[DFT-LDA] Al₃NiCo₂ (P4/mmm) (remark: doubtful: it includes the strain energy of another functional's geometry): ΔE_f = -0.69 eV per atom
[r2SCAN meta-GGA] ordered In₀.₅Ga₀.₅As (P-4m2), on the lattice of InGaSb2: bulk modulus = 17 GPa
[r2SCAN meta-GGA] Fe₃Sr₂O₅ (Cmmm), spins ferromagnetic: lattice parameter along the a axis = 3.977 angstrom, b-axis lattice constant = 19.70 angstrom, c = 3.511 angstrom, theoretical density = 5.106 g/cc, avg. NN distance r_NN = 2.100 angstrom
[r2SCAN meta-GGA] tetragonal zircon BiVO4 (I41/amd), -1.6% biaxial strain in the (100) plane: electron effective mass m* = 1.32 m₀
[SevenNet-0+D3(BJ) (machine-learned potential)] Zn₂Mg₂SeTe₃ (P3m1): bulk modulus = 45 GPa
[r2SCAN meta-GGA] HfAg₃NaTe₄ (P-43m): electron effective mass m* = 2.66 m₀
[DFT (PBEsol)] ZnPt₄Fe (P4/mmm), -1.5% biaxial strain in the (001) plane (remark: doubtful): MAE (positive for easy axis) = 0.720 meV atom⁻¹, K_MCA (> 0 for an easy axis) = 8.268 MJ/m³, strain energy = 6.416 meV atom⁻¹
[DFT (PBEsol)] Pb2CdSnTe4 (Cccm), +0.8% uniaxial strain along [100]: DOS near E_F (about ±0.4 eV) = 0.135 states/eV per atom, strain energy = 0.278 meV atom⁻¹, uniaxial stress σ (positive in tension) = 0.392 GPa
[rSCAN] CaRb₂Cl₂I₂ (I4/mmm): calculated lowest direct band-gap energy E_dir = 4.748 eV
[DFT (PBEsol)] Zn₃Mg₂S₂Te₃ (R3m): hole effective mass (harmonic mean over directions) = 0.278 m₀
[TM] C₁₀H₈N₂S (P-1), at 1.5 GPa: hole effective mass (harmonic mean over directions) = 2.951 m₀
[DFT (PBEsol)] ErNaO₂ (I4₁/amd): ΔE_f = -2.70 eV per atom
[DFT (PBEsol)] CrMn (P4/nmm): ΔE_f = 0.03 eV per atom
[r2SCAN meta-GGA] strontium cobalt tungstate (Sr₂CoWO₆) (Fm-3m): ΔE_f = -2.62 eV per atom
[r2SCAN+D3(BJ)] C₆H₁₈Cl₄P₂Si (P2₁/c), at 1 GPa (remark: doubtful): hole effective mass (harmonic mean over directions) = 2.591 m₀
[PET-OMat-S (machine-learned potential)] NiCu₄ (I4/mmm): ΔE_f = 0.01 eV per atom